Computed values

crystal	case	method	ΔBE(Si 2p3/2) vs. gas-phase SiH$_4$ (reference Si bonded to 4 H) [eV]
gaseous silylene (SiH2)	Si atom (bonded to 2 H), isolated molecule	all-electron r2SCAN ΔSCF on r2SCAN+rVV10 geometries	1.07